formula & system & method & remark & result \\
\hline
an isolated pair of neutral Ne and Zr atoms & lowest electronic state found, positive if the Zr end is positive & scalar-relativistic r2SCAN & - & dipole moment (1.1 Å apart) -1.70 D; dipole moment (1.2 Å apart) -1.78 D; dipole moment (1.3 Å apart) -1.72 D; dipole moment (1.4 Å apart) -1.65 D; dipole moment (1.5 Å apart) -1.60 D; dipole moment (1.6 Å apart) -2.12 D \\
the reaction MoCp(CO)2(NO)* → Mo(cyclo[CCHCHCHCH])(CO)2(NO)* + H* on Mo(110) precovered with 1.1 (Cp) per nm² & 1.75 nm² cell & RPBE//rev-vdW-DF2 & it may split as it lands; the barrier may be too high, as the path starts above the reactants' lowest state & activation barrier from the adsorbed reactant 2.42 eV \\